Computed values

Task: estimate the r2SCAN result for Sr6Ge [No. 65].
Answer: total magnetic moment per atom 0.3 μB per atom

Task: estimate the r2SCAN result for FeCoAl2 [No. 74].
Answer: energy above the convex hull of competing phases 18 meV per atom and density of states at the Fermi energy 0.45 per eV per atom

Task: estimate the r2SCAN result for MoIrAl3 [No. 107] (remark: the magnetic order is undecided).
Answer: total magnetic moment per atom 0.3 μB per atom

Task: estimate the the learned potential PET-MAD, at its own relaxed structure and not DFT's result for Hf6Ge [I4/mcm].
Answer: equilibrium volume predicted by a machine-learned interatomic potential 21.32 Å3/atom, formation energy from a machine learning potential at its own optimized geometries -0.215 eV/atom and ML-potential decomposition energy (negative if stable, all structures relaxed with the same potential) 92 meV per atom

Task: estimate the r2SCAN result for the (10-10) KBa2RuNb2O9 surface [No. 194].
Answer: surface energy γ 1.2 J/m²

Task: estimate the r²SCAN+rVV10 result for Al4As2Se3 [No. 141].
Answer: total magnetic moment per atom 0.0 μB per atom

Q: What does r2SCAN give for BaTi2Sb2 [I4/mmm]?
A: The volume is 28 Å3/atom.

Q: What does r²SCAN+rVV10 give for CuAl2SbO6 [Pnnm]?
A: The ΔH_f is -2.2 eV/atom.

Q: What does r²SCAN+rVV10 give for Sn2GeO4 [No. 7]?
A: The volume is 15 Å3/atom.

Q: What does r2SCAN give for the (110) surface of TeO3 [C2]?
A: The surface energy γ is 0.3 J/m².

Q: What does r2SCAN give for CaZnHf2N4 [No. 160]?
A: The ΔH_f is -1.5 eV/atom.

Q: What does HSE06 give for MgBeTe2 [No. 122]?
A: The theoretical minimum direct energy gap is 2.85 eV.